HSE06 on r²SCAN geometries run on InGaZnO4 quenched into the amorphous state at 3 K ps⁻¹, O atom (bonded to 1 In, 1 Ga and 1 Zn; 2.39 Å from the defect) at an O vacancy holding one H (charge -1; as H on metal; the missing O was bonded to 2 Ga and 2 Zn; nearest metals Zn at 1.3 Å, Zn at 1.6 Å, Ga at 2.3 Å, In at 2.8 Å and Ga at 3.2 Å) (remark: such values missed their lab check; a learned potential made the glass; it may ionize in a larger cell; metals trap two of the electrons, and in HSE06 such forms are almost never as stable as charge +1) finished: C_Q (e²qQ/h) of ¹⁷O = -4.08 MHz
r²SCAN run on amorphous In-Ga-Zn oxide (In:Ga:Zn = 1:3:6), O atom (bonded to 4 Zn; 2.98 Å from the defect) at an O vacancy (charge 0; the missing O was bonded to 1 In, 2 Ga and 1 Zn; nearest metals Ga at 1.7 Å, Ga at 1.7 Å, Zn at 1.8 Å, In at 2.7 Å and Ga at 3.2 Å) (remark: such values missed their lab check; a learned potential made the glass) finished: C_Q (e²qQ/h) of ¹⁷O = 1.81 MHz, η (EFG) = 0.63
LAK on r²SCAN geometries run on amorphous In-Ga mixed oxide with a molar In-to-Ga ratio of 3:1, O atom (neighbours In at 2.05 Å (which has 4 O), In at 2.11 Å (6 O), In at 2.13 Å (4 O); 2.97 Å from the defect) at an O vacancy holding one H (charge -1; as H on metal; the missing O was bonded to 2 In and 1 Ga; nearest metals In at 2.0 Å, In at 2.0 Å, In at 3.4 Å, In at 3.4 Å and In at 3.5 Å) (remark: such values missed their lab check; a learned potential made the glass; metals trap two of the electrons, and in HSE06 such forms are almost never as stable as charge +1) finished: C_Q (e²qQ/h) of ¹⁷O = 4.79 MHz, η (EFG) = 0.35
r²SCAN run on amorphous In-Zn oxide (In:Zn = 1:5), O atom (bonded to 4 Zn; 2.84 Å from the defect) at an O vacancy holding two H (charge +2; as one H on metal and a hydroxyl; the missing O was bonded to 1 In and 3 Zn; nearest metals Zn at 1.9 Å, Zn at 2.2 Å, In at 2.3 Å, Zn at 2.8 Å and Zn at 3.1 Å) (remark: such values missed their lab check; a learned potential made the glass) finished: C_Q (e²qQ/h) of ¹⁷O = 1.88 MHz, η (EFG) = 0.38